Calculated properties

With HSE06, we obtain for a neutral missing Ga atom (v_Ga) (5-fold site) in Ba2Zn4Ga3Si [P-4m2, tetragonal] (30-atom cell) a density of states within about 0.4 eV of the Fermi level of 0.372 states/eV per atom.